Simulation summary

B1 CeSb(100), CeSb-terminated, with CeSb beneath; r2SCAN+rVV10; E_vac − E_F: 3.77 eV
TbZnSn(0001) in P63/mmc, Zn-terminated, with Sn beneath; r2SCAN; E_vac − E_F: 4.74 eV
BaPd3Cu2(0001) in P6/mmm, BaCu2-terminated, with 3 Pd beneath; r2SCAN; E_vac − E_F: 3.39 eV
Ti5Si4(001) in Pnma, terminated by 4 Ti, with Si beneath; r2SCAN; E_vac − E_F: 3.38 eV